Computed values

When a sheet of VMoO5 (-2% uniaxial strain in its plane, at right angles to a shortest lattice vector) is calculated with PBEsol, the avg. NN distance rNN is 1.713 Å, the distance between the outermost atomic planes is 6.306 Å, the shortest bond length from Mo to its first coordination sphere is 1.773 Å, the longest Mo bond length in the first coordination shell is 1.773 Å and the in-plane strain perpendicular to the loading direction is -0.271 %.
We ran PBE on La2Si2O7 (Fd-3m) (-0.8% uniaxial strain along [001]) and found that its E(ε) − E(0) is 0.482 meV atom⁻¹ and its uniaxial stress (tension positive) is -1.692 GPa.
When Mg₁₄SnSb (Amm2, #38) (+1.2% equibiaxial strain in (001)) is calculated with PBEsol, the longest Sn bond length in the first coordination shell is 3.439 Å and the strain component in the direction normal to (001) is -0.909 %.
We ran PBE+D3(BJ) on cubic perovskite CsPbF₃ (ε_[111] = -1%, uniaxial) and found that its E(ε) − E(0) is 0.228 meV atom⁻¹ and its uniaxial stress (tension positive) is -0.307 GPa.